crystal; case; functional; remark; thermodynamically stable charge state for all Fermi levels in the gap of amorphous InGa3Zn2O8 [e]
O vacancy near the amorphous Al2O3/amorphous InGa3Zn2O8 interface; 0.4 Å into the amorphous Al2O3 from interface 2; TASK; "one site in one model; shallow levels aren't counted; includes a wider rearrangement of the stack; a lower structure may be missing"; 2
O vacancy near the amorphous HfO2/amorphous InGa3Zn2O8 interface; 3.4 Å into the amorphous HfO2 from interface 1, at a site bonded to 4 Hf; TASK; "one site in one model; shallow levels aren't counted; a lower structure may be missing"; 2